Computed values

Compound	Space group	Functional	Remark	Energy of formation [eV per atom]
Sr2MgAg	P4mm	HSE	-	-0.09
monoclinic TaPt₂S₃Te₂Se	No. 8	HSE06+D3(BJ)	-	-0.58
monoclinic CuAgCdGeS₂Te₂	No. 5	HSE	-	-0.33
rhombohedral ordered Hg₀.₄Zn₀.₆S	No. 160	HSE	-	-0.65
Pb4SeS2Te	Pmmm	GGA-PBEsol	-	-0.46
monoclinic Cu₂MgSiSeSTe₂	No. 8	r²SCAN	-	-0.51
ZnCd2HgS3Se	Pm	GGA-PBEsol	-	-0.54
Ba2TeCl2	P-3m1	GGA-PBEsol	-	-2.30
trigonal MgYNi₂Ga₂	No. 164	rev-vdW-DF2	-	-0.52
trigonal GeSi₅	No. 156	r²SCAN	-	0.01
orthorhombic Sc₄MoWN₈	No. 22	MS-B86bl	-	-0.98
hexagonal AgCuGa₂O₄	No. 187	mBEEF	-	-1.47
InCu3O2	R-3m	GGA-PBEsol	-	-0.42
orthorhombic Ag₂CdGeS₂Se₂	No. 42	DFT-LDA	doubtful: it includes the strain energy of another functional's geometry	-0.29
hexagonal Li₅Pd	No. 189	MACE-MPA-0 (machine-learned potential)	-	-0.20
orthorhombic YPdZn	No. 63	r²SCAN	-	-0.76
tetragonal PtAu₂In	No. 119	DFT-LDA	-	-0.21
tetragonal Ti₄RuAg	No. 123	r2SCAN+SOC	-	-0.31
orthorhombic ZrIr₂	No. 65	OFR2	doubtful: it includes the strain energy of another functional's geometry	-0.83
VNb3C2N2	P3m1	r2SCAN+SOC	-	-0.77
Ge3C	P3m1	GGA-PBEsol	-	0.56
tetragonal CaZn₂WAs₄	No. 121	MACE-MPA-0 (machine-learned potential)	-	-0.07
monoclinic ordered Cs₀.₇₅Rb₁.₂₅Te	No. 6	GGA-PBEsol	-	-0.99
FrCsIn2S4	C2	r2SCAN+D3(BJ)	-	-1.19